Simulation summary

r²SCAN with HSE06 band edges gives a native Bi interstitial in α-bismuth trioxide (P2_1/c) an unpaired electron number in the q = +3 state of 0.00, an unpaired electron number in the q = +2 state of 1, an unpaired electron number in the q = +1 state of 0.00 and an unpaired electron number in the q = -1 state of 0.00. r²SCAN with HSE06 band edges predicts that B on the Zn site in rhombohedral IGZO (ZnInGaO4) (R3m) (in the growth that favours it most) (remark: further charges may be stable) has a formation energy for EF in the middle of the band gap of 0.19 eV. r2SCAN gives the (110) face of orthorhombic barium zinc fluoride (BaZnF4) (Cmc2_1) (F termination above Zn, from the bulk band edges) an electron affinity χ of 2.08 eV. r²SCAN+rVV10 with HSE06 band edges predicts that C on the Sb site in orthorhombic MgCaSrSbAs (Cmc2_1) (in the growth that favours it most) (remark: further charges may be stable) has a formation energy (charge +3, Fermi level at VBM) of 3.38 eV, a formation energy (charge +2, Fermi level at VBM) of 3.04 eV, a formation energy (charge +1, Fermi level at VBM) of 3.16 eV, a formation energy (charge 0, Fermi level at VBM) of 3.20 eV and a formation energy (charge -1, Fermi level at VBM) of 3.96 eV. r²SCAN+rVV10 with HSE06 band edges predicts that monoclinic Ba2SiSe4 (P2_1/m) has an n-type doping limit below the CBM of 0.88 eV. r2SCAN gives the (100) surface of CoIr3 (C2/m) (ending in 2 Ir over CoIr) a work function Φ of 5.40 eV. r2SCAN predicts that N on the O site adjacent to N on the O site in rutile germanium oxide (P4_2/mnm) has a lowest obtained energy ΔE_min at 3.76 Å defect spacing and charge -2, measured from the closest-pair configuration of 0.07 eV, a lowest obtained energy ΔE_min at 3.82 Å defect spacing and charge -2, measured from the closest-pair configuration of 0.15 eV, a lowest obtained energy ΔE_min at 4.3 Å defect spacing and charge -2, measured from the closest-pair configuration of -0.01 eV and a lowest obtained energy ΔE_min at 4.41 Å defect spacing and charge -2, measured from the closest-pair configuration of 0.02 eV. CCSD(T) embedded in RPA+ gives H migration by the interstitial mechanism in AlAs (zinc-blende, charge +1) a three-dimensional diffusion barrier of 0.59 eV. r2SCAN gives the (110) face of orthorhombic GaAgSeS (I2_12_12_1) (S termination above AgGa and, on the other side, Se termination above AgGa) an averaged surface energy E_surf of 0.39 J/m2 and a mean tensile surface stress τ (in-plane average) of 0.6 N/m. r2SCAN predicts that the (110) face of thiospinel nickel cobalt sulphide (a half-occupied layer of S termination above a half-occupied layer of Co, a half-occupied layer of S and NiCoS2) has a work function Φ of 5.46 eV. HSE06 gives the (11-20) surface of wurtzite CdSe (P63mc) (ending in CdSe over CdSe, from the bulk band edges) an ionization potential (IP) of 6.23 eV. Measurements on CdSe (wurtzite, P63mc) find an ionisation energy of 6.62 eV (photothreshold). HSE06 predicts that Ge on the Zr site adjacent to Sr on the Zr site in monoclinic zirconium oxide (P2_1/c) (remark: the host may rearrange around Ge_Zr–Sr_Zr(+1); a lower state of Ge_Zr–Sr_Zr(+1) may be missing; the host may rearrange around Ge_Zr–Sr_Zr(0)) has an ε(0/+) − Ev of 0.49 eV and a donor ionization energy (0/+) of 4.71 eV. HSE06 gives the (111) face of orthorhombic Cu2BaO3 (Cmmm) (O termination above Cu, from the bulk band edges) an electron affinity χ of 2.02 eV. r2SCAN predicts that one palladium and one sulfur atom with their lattice sites swapped in orthorhombic Pd3S (Cmcm) (charge: 0) (remark: ends as another defect, in which an exchanged atom lies far from the site that it was given) has an antisite pair formation energy (nearby sites) of 2.15 eV. HSE06 gives Si on the Hf site adjacent to Si on the Hf site in hafnon (hafnium(IV) silicate) (remark: some electrons of Si_Hf–Si_Hf(-4) may be the host's own; Si_Hf–Si_Hf(-4) may not be converged) an ε(4−/2−) − Ev of 6.75 eV and an Ec − ε(4−/2−) of 0.49 eV. PBE0 predicts that Ga on the Al site adjacent to a vacant O site in theta-aluminium oxide (remark: Ga_Al–v_O(+2) has rearranged away from the named sites) has an ε(0/2+) − Ev of 3.07 eV.